[HSE06 with spin-orbit coupling where it matters, at 300 K] BaB2S4 [Cc]: electron density-of-states effective mass (HSE06) = 2.18 m0
[HSE06 with spin-orbit coupling where it matters, at 300 K] Ba2 Ca1 P2 [P2₁/c]: electron density-of-states effective mass (HSE06) = 1.96 m0
[HSE06 with spin-orbit coupling where it matters, at 300 K] Ca2 O3 Sr1 [Immm]: electron density-of-states effective mass (HSE06) = 1.10 m0
[HSE06 with spin-orbit coupling where it matters, at 300 K] Ga6 O14 Sr5 [P2₁/c]: electron density-of-states effective mass (HSE06) = 0.37 m0